DFT results

At the DFT-HSE06 level, the (0001) facet of NiPd3Sb8 [R-3] (7.4 Å film) shows a theoretical band-gap energy of 0.00 eV.
At the DFT (LDA) level, the (010) facet of Tl2Li3Br5 [C2/m] (8.3 Å film) shows a theoretical band-gap energy of 3.45 eV.
At the DFT-HSE06 level, Ta2Tl3RbS2Br10 [Pmm2] shows a theoretical band-gap energy of 2.63 eV.
According to DFT-HSE06, the (100) facet of Al3ZnTi2 [Cmmm] (5.8 Å film) has a theoretical band-gap energy of 0.00 eV.
At the HSE06+D3 level, MgCaP2Se6 [R3] shows a theoretical band-gap energy of 3.16 eV.
At the DFT-PBEsol level, a (11-20) film of Pt2Ag (about 12 Å thick ({110} on the underlying cubic axes), with Au for the outermost Ag) shows a theoretical band-gap energy of 0.00 eV.
According to TPSS, AgBC4P4 [P-43m] has a theoretical band-gap energy of 3.12 eV.
At the rev-vdW-DF2 level, Cd8SeSTe6 [Pm] shows a theoretical band-gap energy of 0.23 eV.
According to HSEsol, the (11-20) facet of Be2LiNaP2 [P-3m1] (7.3 Å film) has a theoretical band-gap energy of 2.14 eV.
According to HSE12s, a 2D sheet of NpO2F2 [R-3m] (1 layer) has a theoretical band-gap energy of 4.81 eV.
At the HISS level, a slab model of the (10-10) surface of Al3Co2RhHf3 (about 12 Å thick (on the ordered crystal's own axes), with Ti for the outermost Hf) shows a theoretical band-gap energy of 0.00 eV.
At the DFT-HSE06 level, CuNi [P63/mmc] shows a theoretical band-gap energy of 0.00 eV.
At the DFT-PBEsol level, Na2TiO3 [C2/c] shows a theoretical band-gap energy of 3.66 eV.
At the HSE03 level, the (100) facet of Ni2RuW [I-4m2] (7.4 Å film) shows a theoretical band-gap energy of 0.00 eV.
At the DFT-HSE06 level, the (110) facet of VMgO3 [Cmcm] (4.7 Å film) shows a theoretical band-gap energy of 3.70 eV.
According to DFT-HSE06, the (110) facet of AlAgLa4 [P4/mmm] (10.9 Å film) has a theoretical band-gap energy of 0.00 eV.
At the SOGGA11-X level, HfZrPt2S8 [P2/m] shows a theoretical band-gap energy of 3.07 eV.
According to DFT-HSE06, the (110) facet of CuNi2W [P4/mmm] (7.5 Å film) has a theoretical band-gap energy of 0.00 eV.
At the HISS level, the (11-20) facet of Sr3SSe2 [P-3m1] (10.8 Å film) shows a theoretical band-gap energy of 2.94 eV.
At the DFT-HSE06 level, the (010) facet of Rb2P2MnS6 [P21/c] (12.2 Å film) shows a theoretical band-gap energy of 3.38 eV.
At the DFT-PBEsol level, the (110) facet of LaMg4Ca3 [P4/mmm] (11.1 Å film) shows a theoretical band-gap energy of 0.00 eV.
At the DFT (LDA) level, SnGe5Se3Te2S [Cm] shows a theoretical band-gap energy of 0.30 eV.
At the optB88-vdW level, the (100) facet of NiLaGeN [P4/nmm] (7.6 Å film) shows a theoretical band-gap energy of 0.00 eV.
According to DFT-HSE06, Mo2SSe3 [Pmn21] has a theoretical band-gap energy of 1.38 eV.